Simulation summary

[PBE] Al3P2As (Imm2): energy of formation = -0.60 eV/atom
[PET-OMat-S (machine-learned potential)] Sn₃SSeTe (Imm2): energy of formation = -0.36 eV/atom
[PET-OMAD-S (machine-learned potential)] AuCu₃Ge₄ (P2/m): energy of formation = 0.04 eV/atom
[WC] LuScF₆ (P3̄m1): energy of formation = -4.04 eV/atom
[revPBE] TiNbO₄ (Cmmm) (remark: doubtful: it includes the strain energy of another functional's geometry): energy of formation = -2.60 eV/atom
[SCAN] VTiSi₂ (Pmmm): energy of formation = -0.41 eV/atom
[PBEsol] Ge₄Si₃C (P3m1): energy of formation = 0.32 eV/atom
[MACE-MPA-0+D3(BJ) (machine-learned potential)] CdMgS₂ (P3m1): energy of formation = -1.09 eV/atom
[LDA] Ga₃Al₂P₂As₃ (R3m): energy of formation = -0.44 eV/atom
[PBE] YScGaN₃ (Imm2) (remark: doubtful: it includes the strain energy of another functional's geometry): energy of formation = -1.15 eV/atom
[PBEsol] Zr₂TiPtSi₄ (Pm): energy of formation = -0.71 eV/atom
[SevenNet-0+D3(BJ) (machine-learned potential)] Sr₂PbSnO₆ (C2/m): energy of formation = -2.11 eV/atom
[LDA] GeC3O8 (C2) (remark: doubtful: it includes the strain energy of another functional's geometry): energy of formation = -1.38 eV/atom
[TPSS] Nb₂SnGeO₈ (Cmm2) (remark: doubtful: it includes the strain energy of another functional's geometry): energy of formation = -2.00 eV/atom
[PBEsol] HfNbO₄ (I4₁md) (remark: doubtful: it includes the strain energy of another functional's geometry): energy of formation = -3.06 eV/atom
[PBE] CdPbTe2 (P3m1): energy of formation = -0.32 eV/atom
[PBEsol] CdZn₃S₃Se (R3m): energy of formation = -0.71 eV/atom
[PBE] Hf₃TiO₈ (P4̄m2): energy of formation = -3.25 eV/atom
[MS2] LiSbO₂ (R3̄m) (remark: doubtful: it includes the strain energy of another functional's geometry): energy of formation = -1.32 eV/atom
[PET-OMAD-S (machine-learned potential)] Cd₅STe₄ (I4/mmm): energy of formation = -0.28 eV/atom
[PBEsol] Zn2SeS (P63mc): energy of formation = -0.73 eV/atom
[PET-OMat-S (machine-learned potential)] CrAl5 (R-3c): energy of formation = -0.10 eV/atom
[rev-vdW-DF2] ZnPb₂SnO₅ (P3m1): energy of formation = -1.24 eV/atom
[r2SCAN] PdRu (P4/mmm): energy of formation = 0.29 eV/atom